CaSrNF (space group R3m), +0.5% biaxial strain in the (0001) plane | r²SCAN | volume: 17 Å³/atom
CSi3 (space group P3m1), ε_biax = -1.2% in the (0001) plane | Tersoff (force field) | volume: 14 Å³/atom
CdHg5Te6 (space group C2) | PBE | electron effective mass: 0.36 m_e
Hf6S10TeSe, sheet, +1% biaxial strain in its plane | PBE | ionization potential: 5.8 eV
AlP3N4 (space group Pmm2) | r²SCAN | density of states within about 0.2 eV of the Fermi level: 0.260 states/eV per atom
ordered Ca0.5Sr0.5NbO3 (space group P4/mmm) | r²SCAN (remark: doubtful) | density of states within about 0.2 eV of the Fermi level: 0.248 states/eV per atom
NaSb (space group P21/c) | PBE | shortest distance from Sb to its first shell of neighbours: 2.893 Å | longest distance from Sb to its first shell of neighbours: 3.400 Å
ZrVW (space group Imma) | PET-OMat-S (machine-learned potential) | formation energy: -0.1 eV/atom
CdZnSe2 (space group P-4m2), +1% biaxial strain in the (001) plane | r²SCAN | lattice constant a: 4.188 Å | lattice constant c: 5.890 Å | density: 5.397 g/cm³ | mean distance to the nearest neighbour: 2.522 Å | shortest distance from Zn to its first shell of neighbours: 2.480 Å | longest distance from Zn to its first shell of neighbours: 2.480 Å
W3Ru (space group P2/m), +3.6% shear strain between [010] and [100] | PBE | density of states within about 0.2 eV of the Fermi level: 0.877 states/eV per atom | mean Fermi velocity: 4.377 10⁵ m/s | energy relative to the unstrained cell: 6.972 meV/atom | shear stress: 4.047 GPa
CoAlCu2 (space group P4mm) | PBEsol | theoretical band gap: 0.0 eV
TiCrO3F2 (space group Cmcm) | PBE+U | theoretical gap between filled and empty bands at the mesh's k-points, which can be wider than the band gap (0 if under 0.1 eV): 0.00 eV
YInGa2Al2P6 (space group Cm), ε_biax = -1.6% in the (010) plane | PBEsol | volume: 22 Å³/atom
HfSiC2 (space group P3m1), +1% uniaxial strain along [0001] | r²SCAN | volume: 13 Å³/atom
HfSeO, sheet, +1% biaxial strain in its plane | PBE (remark: doubtful) | ionization potential: 3.8 eV
β-sodium disulfide (space group P63/mmc) | PBE | hole mass (harmonic mean over directions): 0.944 m_e